{"formula": "clean (110) surface of RuAl", "case": "surface Ru atom (bonded to 6 Al and 4 Ru, and to 2 C of the adsorbate; 0.1 Å above the adsorbate-free surface's top heavy atom; one of 2 alike) beside intact adsorbed Pt(MeCp)Me3, adsorption density 1.00 nm⁻²", "xc": "RPBE ΔSCF on r2SCAN+rVV10 geometries", "remark": "its lab check passed, but had no case like this; partly dissociated, with a bond stretched by over 18%; at best metastable, as a reacted form is lower", "binding energy offset of the ruthenium 3d5/2 photoemission peak from the substrate's own peak [eV]": 0.19}
{"formula": "(0001) face of ruthenium with 25% of its hcp hollows filled by oxygen in a 2×2 superstructure", "case": "Ru atom (in C6H8Ru; bonded to 4 C, and to O and 3 Ru of the surface) of reacted (benzene)(1,3-cyclohexadiene)ruthenium (split into C6H8Ru (on O and Ru) and C6H6 (with no bond to the surface)), adsorption density 0.99 nm⁻²", "xc": "r2SCAN ΔSCF on r2SCAN+rVV10 geometries", "remark": "not checked against measurements; other products may be lower; less sure for a transition metal in a compound", "core-level Ru 3d5/2 binding-energy shift (relative to Ru bonded to 10 C in gaseous Ru(C6H6)(chd), after adding the adsorbate-free surface's work function) [eV]": -0.50, "initial-state part of the Ru 3d5/2 shift (relative to Ru bonded to 10 C in gaseous Ru(C6H6)(chd), after adding the adsorbate-free surface's work function) [eV]": 2.06, "final-state (screening) part of the Ru 3d5/2 shift (relative to Ru bonded to 10 C in gaseous Ru(C6H6)(chd), after adding the adsorbate-free surface's work function) [eV]": -2.56}
{"formula": "amorphous SiO2 surface at a coverage of 4.1 OH per nm²", "case": "Ru atom (bonded to 2 O of the surface) of the adsorbed product of the step O-H* + O-Ru(C5H5)* → (O)2Ru* + CpH (earlier: RuCp2 binds at O-H and loses Cp as CpH), adsorption density 0.69 nm⁻²", "xc": "r2SCAN ΔSCF on r2SCAN+rVV10 geometries", "remark": "not checked against measurements; one small patch, and a learned potential made the glass; the surface is metastable, as it has a lower form; the product may have lower forms; less sure, as electrons probably drifted into a level that the hole pulls down; about the mean of a spin-split line; functionals disagree widely; less sure for a transition metal in a compound", "core-level Ru 3d5/2 binding-energy shift (relative to Ru bonded to 10 C in gaseous RuCp2) [eV]": 3.46, "final-state (screening) part of the Ru 3d5/2 shift (relative to Ru bonded to 10 C in gaseous RuCp2) [eV]": 0.45}
{"formula": "hydroxylated m-HfO2(-111) with terminal and bridging OH coverages of 2.3 and 2.3 nm⁻²", "case": "Ru atom (in C8H10O2Ru; bonded to 6 C, and to O of the surface) of the adsorbed product of the step Ru(dmbd)(CO)3 → Ru(dmbd)(CO)2* + CO (dmbd = 2,3-dimethylbutadiene), adsorption density 0.76 nm⁻²", "xc": "r2SCAN ΔSCF on r2SCAN+rVV10 geometries", "remark": "not checked against measurements; the product may have lower forms; less sure for a transition metal in a compound", "core-level Ru 3d5/2 binding-energy shift (relative to Ru bonded to 7 C in gaseous Ru(dmbd)(CO)3) [eV]": -1.09, "initial-state part of the Ru 3d5/2 shift (relative to Ru bonded to 7 C in gaseous Ru(dmbd)(CO)3) [eV]": -0.24, "final-state (screening) part of the Ru 3d5/2 shift (relative to Ru bonded to 7 C in gaseous Ru(dmbd)(CO)3) [eV]": -0.85}
{"formula": "clean (111) surface of copper", "case": "Ru atom (bonded to 8 C, and to Cu of the surface) of intact adsorbed RuCpEt(CO)2, adsorption density 1.14 nm⁻²", "xc": "r2SCAN ΔSCF on r2SCAN+rVV10 geometries", "remark": "not checked against measurements; less sure for a transition metal in a compound", "core-level Ru 3d5/2 binding-energy shift (relative to Ru bonded to 8 C in gaseous RuCpEt(CO)2, after adding the adsorbate-free surface's work function) [eV]": -1.69, "initial-state part of the Ru 3d5/2 shift (relative to Ru bonded to 8 C in gaseous RuCpEt(CO)2, after adding the adsorbate-free surface's work function) [eV]": 1.12, "final-state (screening) part of the Ru 3d5/2 shift (relative to Ru bonded to 8 C in gaseous RuCpEt(CO)2, after adding the adsorbate-free surface's work function) [eV]": -2.81}
{"formula": "amorphous Al2O3 with 7.2 OH per nm²", "case": "Ru atom (in a molecule with no bond to the surface; bonded to 10 C) of intact adsorbed RuCp2, coverage 0.90 per nm²", "xc": "PBEsol ΔSCF on r2SCAN+rVV10 geometries", "remark": "not checked against measurements; one small patch, and a learned potential made the glass; the surface is metastable, as it has a lower form; less sure for a transition metal in a compound", "core-level Ru 3d5/2 binding-energy shift (relative to Ru bonded to 10 C in gaseous RuCp2) [eV]": -0.58}
{"formula": "clean β-Si3N4(0001) surface", "case": "Ru atom (bonded to 7 C, and to N and Si of the surface) of intact adsorbed Ru(EtCp)2, adsorption density 0.67 nm⁻²", "xc": "PBEsol ΔSCF on r2SCAN+rVV10 geometries", "remark": "not checked against measurements; the surface is metastable, as it has a lower form; partly dissociated, with a bond stretched by over 18%; less sure for a transition metal in a compound", "core-level Ru 3d5/2 binding-energy shift (relative to Ru bonded to 10 C in gaseous Ru(EtCp)2) [eV]": 0.88}